DFT results

Calculations on a surface Ti atom (bonded to 8 Si, and to Cl of the adsorbate; 0.1 Å above the adsorbate-free surface's top heavy atom; one of 2 alike) beside intact adsorbed TaCl5 on clean C54 TiSi2(001) surface (adsorption density 0.64 nm⁻²) with RPBE ΔSCF on r²SCAN+rVV10 geometries (remark: its lab check passed, but had no case like this; the thin slab distorts; the surface is metastable, as it has a lower form; its calibration, in a metal, may not carry over; at best metastable, as a reacted form is lower) yield a core-level Ti 2p3/2 binding energy (from the Fermi level, calibrated to one measured line) of 454.05 eV.
Calculations on a surface Ti atom (bonded to 5 N, and to O of the adsorbate; 0.1 Å above the adsorbate-free surface's top heavy atom) beside intact adsorbed benzaldehyde on clean (100)-oriented TiN surface (adsorption density 0.86 nm⁻²) with RPBE ΔSCF on r²SCAN+rVV10 geometries (remark: its lab check passed, but had no case like this; its calibration, in a metal, may not carry over) yield a core-level Ti 2p3/2 binding energy (from the Fermi level, calibrated to one measured line) of 455.38 eV.